Calculated properties

Compound, Space group, Case, Theory, Remark, Result
otherwise H-covered diamond(001)-2×1, -, "reaction H(g) + CH3* → CH2* + H2(g) (abstraction by a radical) at a surface C atom, co-adsorbed H on an adjacent C, slab supercell with 1.01 nm² surface area per side", r2SCAN+rVV10, not checked against measurements, "precursor-state adsorption energy before reaction (negative = bound) -0.09 eV; reaction energy ΔE, separated reactants → separated products -0.35 eV; pre-desorption reaction energy, from separated reactants to adsorbed products -0.40 eV; ΔE_des of the gaseous product 0.04 eV"
4H-carborundum, -, "substitutional Cr on the Si site, 4H polytype, charge -1, spin 3/2, on the quasi-cubic site of Si, about Cs symmetry, nucleus: Cr with 4 C at 2.00 to 2.03 Å, part of the defect and with the most spin", DD-PBE0 on HSE06 geometries, not checked against measurements, nuclear quadrupole coupling e²qQ/h of ⁵³Cr 29.6 MHz
hafnium(IV) oxide, No. 29, "vacancy–Si complex (Va_O–Si_Hf), minimum-energy configuration at every charge state", r²SCAN, not checked against measurements, "relaxation volume for q = +2, EF at the VBM -2.5 Å³; Ω_rel for q = +2 with EF at the conduction-band minimum 1.1 Å³; biaxial strain coefficient of the formation energy ((001) plane, tensile strain positive) in charge state +2, Fermi energy at the valence-band maximum 46 meV/%; rate of change of formation energy with axial tensile strain, stress applied along [100] only, charge +2, electron chemical potential at the valence band maximum -33 meV/%"
alpha-gallium sesquioxide, No. 167, "substitutional P on the Ga site, charge state +2", HSE, -, on-site force constant of P along the softest direction 31.1 eV/Å²; on-site IFC of P (intermediate axis) 35.0 eV/Å²; maximum principal value of the onsite force-constant tensor Φii of the phosphorus atom 35.0 eV/Å²
an O vacancy near the interface of amorphous SiO2 on amorphous InGaZnO4, -, "0.1 Å into the amorphous SiO2 from interface 2, total charge +2, reaction: H in the O vacancy + H on a nearby anion → the vacancy + H2", HSE, one path at one site in one model; a doubtful saddle; no saddle lies above both ends; not checked against measurements, "Ea,fwd 2.00 eV"
bare AlN(10-10), -, "surface Al atom (bonded to 3 N, and to F of the adsorbate; 0.1 Å above the adsorbate-free surface's top heavy atom; Al-N 1.84 to 1.91 Å, Al-adsorbate F 1.71 Å; one of 2 alike) beside reacted WF6 (split into F4W (on Al and N) and 2 × F (on Al)), coverage 1.08 per nm²", r2SCAN on r2SCAN+rVV10 geometries, other products may be lower, "ground-state Bader charge of Al 2.44 e; QTAIM charge of Al in the presence of the core hole, including the hole's charge 2.79 e"
the reaction cyclo[C(CH2CH3)(O)CHCHCHCH]* → CH3CH2C(O)CHCHCHCH* on Mo(110), -, -, harmonic transition-state theory on optB88-vdW//rev-vdW-DF2, the same calculation in rev-vdW-DF2 missed its lab check on barriers, log10 of the forward rate constant in s⁻¹ at 200 °C 6.2; log10 of the forward rate constant in s⁻¹ at 300 °C 7.4; log10 of the forward rate constant in s⁻¹ at 400 °C 8.2; base-10 logarithm of the reverse reaction rate constant in s⁻¹ at 300 °C 3.1
"N-doped 3C-SiC (F-43m, 4.5×10²⁰ cm⁻³, 0.926% of C sites substituted)", -, "periodic dopants in the neutral charge state, lattice vectors of the r2SCAN-relaxed undoped host, spin-orbit effects omitted", r²SCAN, not checked against measurements, "dopant scattering strength for electrons 0.00 eV from the band edge at scattering vector 1.44 Å⁻¹, as rms matrix element times cell volume 44 eV Å³"
amorphous InGaZnO4 (cooled at 270 K/ps), -, "O atom (bonded to 2 Ga and 2 Zn; 3.60 Å from the defect) at an O vacancy holding one H (charge -1; as H on metal; the missing O was bonded to 1 In, 1 Ga and 2 Zn; nearest metals Zn at 1.8 Å, In at 2.0 Å, Ga at 2.2 Å, Zn at 2.3 Å and In at 3.4 Å)", r²SCAN, "not checked against measurements; a learned potential made the glass; it may ionize in a larger cell; metals trap two of the electrons, and in HSE06 such forms are almost never as stable as charge +1; includes a lasting rearrangement of the glass; without the cell's charged background, about 0.2 eV higher per unit of positive charge; with the core hole its sign may differ", "O 1s binding energy shift without final-state effects, relative to the O average in the defect-free film 0.06 eV; initial-state O 1s core-level shift (CLS) from the same atom's binding energy in the pristine structure -0.18 eV"
alpha-quartz SiO2, P3221, "P on Si's site next to P on Si's site, charge +1, spin 1/2, about C1 symmetry, nucleus: Si with 4 O at 1.60 to 1.64 Å, 3.01 Å from the atom with the most spin", HSE, this charge is never the stable one, net unpaired spin inside the atomic Voronoi polyhedron 0.003 electrons; atomic d spin population ρd (PAW sphere) 0.002 electrons
interstitial N2 in amorphous In-Zn-O (In:Zn = 1:3), -, "at a site beside a void where it rests at charge 0 as an N2 molecule, with N bonded to Zn at 2.06 Å, and N bonded to Zn at 2.46 Å, Fermi level at the conduction band minimum, against N2 gas", HSE, a learned potential made the glass; not checked against measurements; without dispersion; one site in one model, energy required to form the defect in charge state 0 1.89 eV
Pt–CO bond cleavage in adsorbed Pt(CO) to give adsorbed fragments on Si-terminated PtSi(011) (lattice constants b < a < c), -, -, harmonic transition-state theory on RPBE//rev-vdW-DF2, -, "log10 of the forward rate constant in s⁻¹ at 200 °C -6.7; log10 of the forward rate constant in s⁻¹ at 300 °C -3.4; log10 of the forward rate constant in s⁻¹ at 400 °C -1.0; log10 kb (s⁻¹ per site, unit coverages) at 300 °C 11.6"
V_N–F complex near the Si(001)/Si3N4 interface, -, "Si side of interface 1, d = 0.1 Å", TASK, one site in one model; one charge is only metastable; the same calculation in HSE06 missed its lab check, Fermi energy relative to the Si VBM at which charge states +2 and +1 are equally stable -0.22 eV; Fermi energy relative to the Si VBM at which charge states +1 and 0 are equally stable -0.22 eV
HCl* dissociation into Cl* and H* on CO-covered Ir(111) (CO coverage 5.8 nm⁻²), -, surface cell area 1.03 nm², harmonic transition-state theory on rev-vdW-DF2, this method missed its lab check on clean surfaces' barriers; any barrier to entering the layer is left out, "log10 γ (reaction probability per gas-phase collision with the surface, no blocking by the layer, 300 °C) -0.4"
α-GeSe, Pnma, Na on Ge's site, DD-RSH-CAM, this method missed its lab check, highest stable charge q 0.00 e; lowest stable charge state q -1 e
a-Al2O3 with an OH site density of 7.2 sites/nm², -, "bis(cyclopentadienyl)cobalt adsorbed, 10 Pa gas pressure, 1.11 nm² cell", transition-state theory on HSE06-D3(BJ)//r2SCAN+rVV10, not checked against measurements; one patch of a glass that a learned potential made; the slab has a lower form, "log10(equilibrium coverage) of the molecularly adsorbed species at 250 °C, as a fraction of sites and with reactions neglected -4.8"